Calculated properties

| formula | space group | theory | remark | result |
|---|---|---|---|---|
| double perovskite AlSr2SbO6 | - | G0W0 with the Bethe-Salpeter equation (from r2SCAN) | - | computed G0W0+BSE optical gap 4.76 eV; lowest direct exciton energy (G0W0+BSE) 4.76 eV; computed Eb of the optical-gap exciton 0.31 eV |
| scandium oxychloride | No. 59 | G0W0 with the Bethe-Salpeter equation (from r2SCAN) | - | computed G0W0+BSE optical gap 6.41 eV; lowest direct exciton energy (G0W0+BSE) 6.41 eV; computed Eb of the optical-gap exciton 0.92 eV |
| KP2N3F2 | No. 157 | G0W0 with the Bethe-Salpeter equation (from r2SCAN) | estimated for the indirect exciton, with the direct one at 7.06 eV | computed G0W0+BSE optical gap 6.47 eV |